Simulation summary

DFT-r2SCAN gives CaPt₃AuB (P6/mmm) a mean interband ε2 from 800 to 2500 nm of 32.
DFT-r2SCAN predicts that NiPt₂Cu₅ (Pbam) has a site moments (Ni) of 0.65 μB and a site moments (Pt) of 0.06 μB.
DFT-r2SCAN gives Sc₂InAl (P4/mmm) a field gradient Vzz (Sc) of 0.59 ×10²¹ V/m², a field gradient's asymmetry (Sc) of 0.00, a quadrupole coupling size (Sc) of 3.15 MHz, a highest NQR line (Sc) of 0.675 MHz, a field gradient Vzz (In) of -12.3 ×10²¹ V/m² and a field gradient's asymmetry (In) of 0.00.
r2SCAN+U gives K₄Mn₂O₇ (C2/m) an electrons per atom (filled shells, K 3p) of 6.0, a band centre from the valence band top (filled shells, K 3p) of -12.49 eV, an electrons per atom (filled shells, Mn 3d) of 4.8, a band centre from the valence band top (filled shells, Mn 3d) of -4.29 eV, an electrons per atom (filled shells, O 2p) of 4.9 and a band centre from the valence band top (filled shells, O 2p) of -2.75 eV.
DFT-r2SCAN gives Ca2NiCuN (P4/mmm) a volume of 17.4 Å³ per atom.
DFT-r2SCAN gives V₂FeRu₃ (P4/mmm) a permittivity at 633 nm (ε1) of 15 and a permittivity at 633 nm (ε2) of 37.
DFT-r2SCAN gives Ba₂AuGa₅ (Cmcm) a nearest neighbours (Ga–Ga) of 2.50 Å, a nearest neighbours (Au–Ga) of 2.62 Å and a nearest neighbours (Ba–Ga) of 3.46 Å.
r2SCAN+SOC gives Sr₃MgPdO₆ (R-3c) a valence spin splitting of 0.00 meV, a valence spin splitting coefficient α of 0.00 eV Å, a conduction spin splitting of 0.00 meV and a conduction spin splitting coefficient α of 0.00 eV Å.
DFT-r2SCAN gives Hf₂RhAl₃ (R-3m) a bulk modulus of 152 GPa.
DFT-r2SCAN predicts that Ba₃In₂Ge₂ (C2/m) has a formation energy of -0.61 eV per atom.
DFT-r2SCAN gives Na₂AgIrF₈ (P2/m) an energy above hull of 15 meV/atom, a cohesive energy of 3.68 eV/atom, a density of 4.84 g/cm³ and a formation energy with spin-orbit coupling of -2.103 eV/atom.
r2SCAN+rVV10 gives CuSbSe3 (Cmc21) a wavelength (dip in reflectance) of 550 nm and a reflectance (dip in reflectance) of 25 %.
r2SCAN+rVV10 predicts that C4H12Cu3N20 (P-1) has an electron density of states mass of 11 m_e, an effective density of conduction states at 300 K of 9.3e+20 per cm³, a distance to the next conduction band of its spin of 0.03 eV, a hole mass of 15 m_e, a hole mass within layers of 11 m_e and a hole density of states mass of 8.5 m_e.
DFT-r2SCAN predicts that ScZr₂P₃ (Pnma) has a states at the Fermi level of 0.37 per eV per atom.
r2SCAN+U gives AgCu₃Ni₄O₁₂ (Im-3) a wavelength (dip in reflectance) of 480 nm and a reflectance (dip in reflectance) of 25 %.
DFT-r2SCAN gives ScMgAu (P-62m) (remark: metallic, and in good metals electrons carry most of the heat) a bulk over shear modulus of 3.60, a longitudinal sound speed of 4.01 km/s, a transverse sound speed of 1.81 km/s, a mean sound speed of 2.04 km/s, a Debye temperature of 223 K and a minimum lattice thermal conductivity of 0.57 W/(m K).